* interstitial O near the interface of amorphous HfO2 on amorphous In2O3, 6.8 Å into the amorphous In2O3 from interface 1, bonded to 1 In + 2 O at charge +2, bonded to 4 In at charge -2: HSE06 (remark: one site in one model; one charge is only metastable; the glass itself may hold the carrier; includes a wider rearrangement of the stack; the defect moves or rebonds away from this site; not converged with the cell's size; its depth differs with its charge; this method missed its lab check; includes rebonding) vertical level above valence band of amorphous In2O3 (charge -1 to 0) 0.07 eV, relaxation energy after the vertical transition (charge -1 to 0) 2.84 eV, mass-weighted displacement ΔQ between the charge states (0/-1) 22.8 amu^½ Å